{"compound": "O loss from Ir(O)H⁺ to give IrH⁺ in the gas phase", "method": "ωB97M-V//ωB97X-D3(BJ)", "remark": "not checked against measurements", "energy of dissociation at 0 K [eV]": 3.95}
{"compound": "gas-phase fragmentation of the Fe(CO)₃⁻ anion to Fe(CO)₂⁻ and neutral CO", "method": "ωB97M-V//ωB97X-D3(BJ)", "remark": "not checked against measurements; unsure, as CCSD(T) disagrees; a ground state's spin is unsure; spin-contaminated", "energy of dissociation at 0 K [eV]": 1.62}
{"compound": "gas-phase dissociation GeMe3(StBu)⁻ → GeMe3⁻ + StBu", "method": "ωB97M-V//ωB97X-D3(BJ)", "remark": "not checked against measurements; the ion is at best metastable", "energy of dissociation at 0 K [eV]": 1.56}
{"compound": "the gas-phase dissociation GaH2(OMe)⁺ → GaH(OMe)⁺ + H", "method": "ωB97M-V//ωB97X-D3(BJ)", "remark": "not checked against measurements", "energy of dissociation at 0 K [eV]": 1.07}
{"compound": "gas-phase dissociation mmp⁻ → Me2CO + CH2OMe⁻ (rearranged)", "system": "parent molecule: 1-methoxy-2-methyl-2-propoxyl radical", "method": "ωB97M-V//ωB97X-D3(BJ)", "remark": "not checked against measurements", "energy of dissociation at 0 K [eV]": 0.14}
{"compound": "gas-phase reaction GeH(NH₂)⁻ → Ge(NH₂)⁻ + H", "method": "ωB97M-V//ωB97X-D3(BJ)", "remark": "not checked against measurements", "energy of dissociation at 0 K [eV]": 2.87}
{"compound": "H⁻ + BrO dissociation channel of the weakly bound gas-phase adduct HOBr⁻", "method": "ωB97M-V//ωB97X-D3(BJ)", "remark": "not checked against measurements", "energy of dissociation at 0 K [eV]": 5.20}
{"compound": "the gas-phase dissociation CH3Cl⁺ → CH3 + Cl⁺", "method": "ωB97M-V//ωB97X-D3(BJ)", "remark": "not checked against measurements", "energy of dissociation at 0 K [eV]": 5.46}
{"compound": "the gas-phase dissociation InMe2(SiH3)⁺ → InMe(SiH3) + CH3⁺", "method": "ωB97M-V//ωB97X-D3(BJ)", "remark": "not checked against measurements", "energy of dissociation at 0 K [eV]": 4.45}
{"compound": "gas-phase dissociation Hf(NMe2)3(OiPr)⁻ → Hf(NMe2)3⁻ + OiPr", "method": "ωB97M-V//ωB97X-D3(BJ)", "remark": "not checked against measurements; the ion is at best metastable", "energy of dissociation at 0 K [eV]": 4.62}
{"compound": "gas-phase dissociation Mo(NMe2)2⁻ → Mo(NMe2)⁻ + NMe2", "method": "ωB97M-V//ωB97X-D3(BJ)", "remark": "not checked against measurements", "energy of dissociation at 0 K [eV]": 3.05}
{"compound": "gas-phase dissociation SiMe2(OSiMe3)⁻ → SiMe(OSiMe3) + CH3⁻", "method": "ωB97M-V//ωB97X-D3(BJ)", "remark": "not checked against measurements", "energy of dissociation at 0 K [eV]": 3.27}
{"compound": "gas-phase dissociation ZnMe2(py)⁻ → ZnMe(py) + CH3⁻", "system": "py: pyridine", "method": "ωB97M-V//ωB97X-D3(BJ)", "remark": "not checked against measurements", "energy of dissociation at 0 K [eV]": 3.36}
{"compound": "the gas-phase dissociation V(O)Me⁺ → VO⁺ + CH3", "method": "ωB97M-V//ωB97X-D3(BJ)", "remark": "not checked against measurements", "energy of dissociation at 0 K [eV]": 1.81}
{"compound": "gas-phase fragmentation of precursor ion ZrF₃(OH)⁺ to product ion ZrF₃⁺ and neutral OH", "method": "ωB97M-V//ωB97X-D3(BJ)", "remark": "not checked against measurements", "energy of dissociation at 0 K [eV]": 1.63}
{"compound": "gas-phase dissociation GeMe2Cl2⁻ → GeMeCl2⁻ + CH3", "method": "ωB97M-V//ωB97X-D3(BJ)", "remark": "not checked against measurements", "energy of dissociation at 0 K [eV]": 1.11}
{"compound": "gas-phase dissociation Mo(cod)(CO)3⁻ → Mo(cod)(CO)2⁻ + CO", "system": "cod: 1,5-cyclooctadiene", "method": "ωB97M-V//ωB97X-D3(BJ)", "remark": "not checked against measurements", "energy of dissociation at 0 K [eV]": 2.09}
{"compound": "loss of Br⁺ from gas-phase TiBr₄⁺ leaving neutral TiBr₃", "method": "ωB97M-V//ωB97X-D3(BJ)", "remark": "not checked against measurements; unsure, as CCSD(T) disagrees", "energy of dissociation at 0 K [eV]": 4.22}
{"compound": "the gas-phase dissociation Sb(SiH3)2⁺ → Sb(SiH3) + SiH3⁺", "method": "ωB97M-V//ωB97X-D3(BJ)", "remark": "not checked against measurements", "energy of dissociation at 0 K [eV]": 2.40}
{"compound": "the gas-phase dissociation SiCl2I⁺ → SiCl2 + I⁺", "method": "ωB97M-V//ωB97X-D3(BJ)", "remark": "not checked against measurements", "energy of dissociation at 0 K [eV]": 3.97}
{"compound": "loss of Cl⁺ from gas-phase IrF₂Cl₂⁺ leaving neutral IrF₂Cl", "method": "ωB97M-V//ωB97X-D3(BJ)", "remark": "not checked against measurements; a ground state's spin is unsure", "energy of dissociation at 0 K [eV]": 4.69}
{"compound": "gas-phase dissociation AsHMe2⁺ → AsMe2 + H⁺", "method": "ωB97M-V//ωB97X-D3(BJ)", "remark": "not checked against measurements", "energy of dissociation at 0 K [eV]": 8.09}
{"compound": "gas-phase fragmentation of the ReO(OH)⁻ anion to ReO⁻ and neutral OH", "method": "ωB97M-V//ωB97X-D3(BJ)", "remark": "not checked against measurements", "energy of dissociation at 0 K [eV]": 5.11}
{"compound": "I loss from MoCl₄I⁺ to give MoCl₄⁺ in the gas phase", "method": "ωB97M-V//ωB97X-D3(BJ)", "remark": "not checked against measurements; unsure, as CCSD(T) disagrees; a ground state's spin is unsure", "energy of dissociation at 0 K [eV]": 0.09}